DFT (r2SCAN) run on Nb9Se (space group Cmcm) finished: formation energy = -0.1 eV per atom
r2SCAN+rVV10 run on YScSe3 (space group P2/m) finished: density = 4.72 g/cm³, energy above competing phases = 16 meV/atom, cohesive energy = 5.40 eV/atom
DFT (r2SCAN) run on MoPt2Al7 (space group I4/mmm) finished: net magnetic moment = 0.0 μB per atom
HSEsol run on CuGaGeS4 (space group I-4) finished: calculated band gap = 2.9 eV
PBE0 run on lanthanum lutetium oxide (space group R3c) finished: volume = 15 Å³ per atom
DFT (r2SCAN) run on CsYMgCl6 (space group P312) finished: net magnetic moment = 0.0 μB per atom
DFT (r2SCAN) run on Fe3O4(OH) (space group Cm) finished: largest atomic moment = 3.83 μB, magnetisation = 0.00 T, lead of parallel spins over the best other order = -373 meV per magnetic atom
r2SCAN+U run on NiFeVO4 (space group P4122) finished: net magnetic moment = 0.1 μB per atom [lab value: NiFeVO4 (spinel, Fd-3m): saturation moment per atom = 0.1 μB]
DFT (r2SCAN) run on TlBiF6 (space group P-6) finished: volume = 14 Å³ per atom
r2SCAN linear response, mean field run on BaCoS2 (space group I-42d) finished: mean-field Néel temperature by linear response = 338 K
hybrid DFT (HSE06) run on SbAsO4 (space group P21/m) finished: calculated least direct gap = 4.91 eV
DFT (r2SCAN) run on GdOsIr (space group Imma) finished: bulk modulus = 210 GPa
DFT (r2SCAN) run on Ruddlesden–Popper Sr3V2O7 finished: formation energy = -3.0 eV per atom
DD-RSH-CAM run on sodium hexafluorophosphate (space group R3) finished: calculated excess of the least direct gap over the band gap by DD-RSH-CAM = 0.07 eV
r2SCAN+U+rVV10 run on iron(III) oxybromide (space group Pmmn) finished: formation energy = -1.2 eV per atom
DFT (r2SCAN) run on CsIrF6 (space group I-4m2) (remark: the magnetic order is undecided) finished: largest atomic moment = 0.89 μB, magnetisation = 0.00 T, lead of parallel spins over the best other order = -1 meV per magnetic atom
r2SCAN+rVV10 run on Tl2F3 (space group P21/c) finished: net magnetic moment = 0.0 μB per atom
HSEsol run on Ba3SiTeS4 (space group Pnma) finished: formation energy = -1.8 eV per atom
DFT-PBE run on CsBi2F7 (space group C2/c) finished: calculated least direct gap = 4.52 eV
r2SCAN+U run on Na3Mn2O5 (space group P-1) finished: formation energy = -2.0 eV per atom
r2SCAN+rVV10 run on LiIrS2 (space group P-3m1) finished: volume = 16 Å³ per atom
DFT-PBEsol run on MgHgO2 (space group P63/mmc) finished: calculated least direct gap = 2.04 eV
r2SCAN+rVV10 run on Mn2Rh3TiTe3 (space group Imm2) finished: net magnetic moment = 1.0 μB per atom
r2SCAN+rVV10 run on Rb4Cu4Br8Cl3 (space group P4/mmm), no spin finished: calculated band gap = 0.0 eV